Calculated properties

With r2SCAN, from the optical spectrum, we obtain for RhPdAl2 intermetallic in Fm-3m, #225 a plasma energy of the free electrons of 6.86 eV.
With r2SCAN, from the optical spectrum, we obtain for Pt3Ga2Al4 intermetallic in P-3m1, #164 a plasma energy of the free electrons of 7.77 eV.
With r2SCAN+rVV10, from the optical spectrum, we obtain for the yttrium scandium telluride YScTe6 in Amm2, #38 a plasma energy of the free electrons of 5.97 eV.
Calculations on Cu8Al2Si in C2/m with r2SCAN, from the optical spectrum yield a plasma energy of the free electrons of 7.23 eV.
With r2SCAN, from the optical spectrum, we obtain for CaTaN2 in R-3m a plasma energy of the free electrons of 5.35 eV.
Calculations on the strontium iron titanium oxide Sr2FeTiO6 in Fm-3m, #225 with r2SCAN, from the optical spectrum yield a plasma energy of the free electrons of 2.64 eV.
Calculations on MgSb2O in Pmna, #53 with r2SCAN, from the optical spectrum yield a plasma energy of the free electrons of 1.70 eV.
Calculations on the calcium neodymium scandium telluride CaNd3Sc4Te8 in R-3m, #166 with r2SCAN, from the optical spectrum yield a plasma energy of the free electrons of 3.92 eV.
Calculations on PbCuOTe in P4/nmm with r2SCAN, from the optical spectrum yield a plasma energy of the free electrons of 3.20 eV.
Calculations on Na5Cd12In12 in P-6m2 with r2SCAN, from the optical spectrum yield a plasma energy of the free electrons of 5.35 eV.
With r2SCAN, from the optical spectrum, we obtain for TaMn2 intermetallic in Fd-3m, #227 a plasma energy of the free electrons of 2.51 eV.
With PBEsol, from the optical spectrum, we obtain for VTc intermetallic in Pm-3m, #221 (wavelength: 633, thickness: 10) a plasma energy of the free electrons of 5.73 eV.